Computed values

Crystal; Symmetry; Case; Functional; Remark; Result
ZnS; F-43m; Ca on Zn's site at the intrinsic stacking fault on (111), charge 0; HSE06 on r2SCAN geometries; not checked against measurements; segregation energy (on the site nearest the fault plane, negative if bound) -0.082 eV
monoclinic hafnium(IV) oxide; -; Nb_Hf-F_O pair, charge +1, spin 1/2, on the O site with 3 Hf at a mean 2.08 Å, about C1 symmetry, nucleus: Hf with 7 O at 2.04 to 2.25 Å, 3.37 Å from the atom with the most spin; PBEsol on HSE06 geometries; -; net spin on the atom (in its Voronoi cell) 0.005 electrons